We ran DFT-r2SCAN on CuSnY [P6₃mc, hexagonal] and found that its solar absorptance of a flat surface is 50 %, its plasmonic quality factor −ε1/ε2 at 555 nm is 0.14, its R at 555 nm is 57 %, its T_vis (daylight, 10 nm thick film) is 18 %, its difference in reflectivity between polarization directions at a wavelength of 555 nm is 18 points and its principal plasma energy ratio ħω_p,mid/ħω_p,max is 1.

When Sr2In [Pnma] is calculated with DFT-r2SCAN, the solar absorptance of a flat surface is 47 %, the plasmonic quality factor −ε1/ε2 at 555 nm is 0.55, the R at 555 nm is 58 %, the T_vis (daylight, 10 nm thick film) is 35 %, the difference in reflectivity between polarization directions at a wavelength of 555 nm is 22 points and the principal plasma energy ratio ħω_p,mid/ħω_p,max is 0.69.

When BTi₂ [Cmcm, orthorhombic] is calculated with DFT-r2SCAN, the solar absorptance of a flat surface is 46 %, the plasmonic quality factor −ε1/ε2 at 633 nm is 0.00, the R at 633 nm is 47 %, the difference in reflectivity between polarization directions at a wavelength of 633 nm is 7 points and the principal plasma energy ratio ħω_p,mid/ħω_p,max is 0.86.

When Al₂BaGa₃ [I4/mmm, tetragonal] is calculated with DFT-r2SCAN, the solar absorptance of a flat surface is 38 %, the plasmonic quality factor −ε1/ε2 at 300 nm is 0.78, the R at 300 nm is 61 %, the T_vis (daylight, 10 nm thick film) is 18 % and the difference in reflectivity between polarization directions at a wavelength of 300 nm is 5 points.

We ran DFT-r2SCAN on Bi₂Ca [Cmcm, orthorhombic] and found that its solar absorptance of a flat surface is 35 %, its T_vis (daylight, 200 nm thick film) is 0.0 % and its principal plasma energy ratio ħω_p,mid/ħω_p,max is 0.96.

We ran DFT-r2SCAN on Ca2MgCd2 [I4/mmm] and found that its solar absorptance of a flat surface is 30 %, its plasmonic quality factor −ε1/ε2 at 532 nm is 0.96, its R at 532 nm is 69 %, its T_vis (daylight, 10 nm thick film) is 28 % and its difference in reflectivity between polarization directions at a wavelength of 532 nm is 0 points.

We ran DFT-r2SCAN on Al₆BaGe₂ [P4/mmm, tetragonal] and found that its solar absorptance of a flat surface is 34 %, its plasmonic quality factor −ε1/ε2 at 532 nm is 0.04, its R at 532 nm is 59 %, its T_vis (daylight, 10 nm thick film) is 13 % and its difference in reflectivity between polarization directions at a wavelength of 532 nm is 14 points.

We ran DFT-r2SCAN on Li2PdPt [R-3m] and found that its solar absorptance of a flat surface is 38 %, its plasmonic quality factor −ε1/ε2 at 633 nm is 0.79, its R at 633 nm is 58 % and its T_vis (daylight, 10 nm thick film) is 50 %.

When ordered K₀.₅Na₀.₅Sn₂ [F4̄3m, cubic] is calculated with DFT-r2SCAN, the solar absorptance of a flat surface is 11 %, the plasmonic quality factor −ε1/ε2 at 555 nm is 4.42, the R at 555 nm is 89 %, the T_vis (daylight, 10 nm thick film) is 52 %, the difference in reflectivity between polarization directions at a wavelength of 555 nm is 0 points and the principal plasma energy ratio ħω_p,mid/ħω_p,max is 1.

We ran DFT-r2SCAN on AuSbSn [P6₃/mmc, hexagonal] and found that its solar absorptance of a flat surface is 19 %, its plasmonic quality factor −ε1/ε2 at 633 nm is 1.16, its R at 633 nm is 80 %, its T_vis (daylight, 10 nm thick film) is 14 %, its difference in reflectivity between polarization directions at a wavelength of 633 nm is 6 points and its mean imaginary relative permittivity ε″ due to interband transitions in the 800–2500 nm range is 92.4.

We ran r2SCAN+rVV10 on ordered PtGa₀.₅Al₁.₅ [P4̄m2, tetragonal] and found that its solar absorptance of a flat surface is 19 % and its spectrally averaged (400–700 nm) volume-normalised absorption of a small nanosphere in water is 42.2 μm² per μm³.

We ran DFT-r2SCAN on AlGeNaPt₃ [Imm2, orthorhombic] and found that its solar absorptance of a flat surface is 44 %, its plasmonic quality factor −ε1/ε2 at 633 nm is 0.08, its R at 633 nm is 54 % and its T_vis (daylight, 10 nm thick film) is 26 %.

When AlZn [P4/mmm, tetragonal] is calculated with DFT-r2SCAN, the solar absorptance of a flat surface is 12 %, the plasmonic quality factor −ε1/ε2 at 633 nm is 0.48, the R at 633 nm is 68 %, the T_vis (daylight, 10 nm thick film) is 9 %, the difference in reflectivity between polarization directions at a wavelength of 633 nm is 9 points and the principal plasma energy ratio ħω_p,mid/ħω_p,max is 1.

We ran DFT-r2SCAN on ZrP2 [Pnma] and found that its solar absorptance of a flat surface is 51 %, its plasmonic quality factor −ε1/ε2 at 633 nm is 0.00, its R at 633 nm is 46 %, its difference in reflectivity between polarization directions at a wavelength of 633 nm is 4 points and its principal plasma energy ratio ħω_p,mid/ħω_p,max is 0.96.

We ran DFT-r2SCAN on AuInZn [F4̄3m, cubic] and found that its solar absorptance of a flat surface is 20 %, its plasmonic quality factor −ε1/ε2 at 633 nm is 1.90, its R at 633 nm is 81 %, its T_vis (daylight, 10 nm thick film) is 35 % and its difference in reflectivity between polarization directions at a wavelength of 633 nm is 0 points.

When HfNi₂Si₂ [I4/mmm, tetragonal] is calculated with DFT-r2SCAN, the solar absorptance of a flat surface is 45 %, the plasmonic quality factor −ε1/ε2 at 633 nm is 0.00, the R at 633 nm is 42 %, the difference in reflectivity between polarization directions at a wavelength of 633 nm is 7 points and the principal plasma energy ratio ħω_p,mid/ħω_p,max is 0.71.

When Sb₂Sn₃Te₃ [P4/mmm, tetragonal] is calculated with DFT-r2SCAN, the solar absorptance of a flat surface is 24 %, the plasmonic quality factor −ε1/ε2 at 633 nm is 0.79, the R at 633 nm is 76 %, the T_vis (daylight, 10 nm thick film) is 14 %, the difference in reflectivity between polarization directions at a wavelength of 633 nm is 4 points and the mean imaginary relative permittivity ε″ due to interband transitions in the 800–2500 nm range is 92.0.

When Na3NiGaSi [P-3m1] is calculated with r2SCAN+rVV10, the solar absorptance of a flat surface is 26 %, the plasmonic quality factor −ε1/ε2 at 555 nm is 1.25, the R at 555 nm is 61 %, the T_vis (daylight, 10 nm thick film) is 66 %, the difference in reflectivity between polarization directions at a wavelength of 555 nm is 0 points and the principal plasma energy ratio ħω_p,mid/ħω_p,max is 1.

We ran DFT-r2SCAN on InNbTe₂ [P6̄m2, hexagonal] and found that its solar absorptance of a flat surface is 56 %, its plasmonic quality factor −ε1/ε2 at 633 nm is 0.00, its R at 633 nm is 44 % and its T_vis (daylight, 10 nm thick film) is 39 %.

When BaMgGa3 [I-4m2] is calculated with DFT-r2SCAN, the solar absorptance of a flat surface is 43 %, the plasmonic quality factor −ε1/ε2 at 250 nm is 1.03, the R at 250 nm is 61 %, the T_vis (daylight, 10 nm thick film) is 19 %, the difference in reflectivity between polarization directions at a wavelength of 250 nm is 5 points and the principal plasma energy ratio ħω_p,mid/ħω_p,max is 1.

When HfSe₃Zr [C2/m, monoclinic] is calculated with DFT-r2SCAN, the solar absorptance of a flat surface is 55 %, the plasmonic quality factor −ε1/ε2 at 633 nm is 0.00, the R at 633 nm is 30 % and the T_vis (10 nm film) is 65 %.

When CaPPt₃ [P4/nmm, tetragonal] is calculated with r2SCAN+rVV10, the solar absorptance of a flat surface is 44 %, the plasmonic quality factor −ε1/ε2 at 633 nm is 0.01 and the R at 633 nm is 58 %.

We ran DFT-r2SCAN on Ca₄NaPb₁₃Sb₂ [P4/m, tetragonal] and found that its solar absorptance of a flat surface is 20 %, its plasmonic quality factor −ε1/ε2 at 532 nm is 1.63, its R at 532 nm is 80 %, its T_vis (daylight, 10 nm thick film) is 22 %, its difference in reflectivity between polarization directions at a wavelength of 532 nm is 2 points and its principal plasma energy ratio ħω_p,mid/ħω_p,max is 1.

When CaGe₂PdPt [I4̄m2, tetragonal] is calculated with DFT-r2SCAN, the solar absorptance of a flat surface is 38 %, the plasmonic quality factor −ε1/ε2 at 633 nm is 0.51, the R at 633 nm is 54 %, the T_vis (daylight, 10 nm thick film) is 48 %, the difference in reflectivity between polarization directions at a wavelength of 633 nm is 21 points and the principal plasma energy ratio ħω_p,mid/ħω_p,max is 0.97.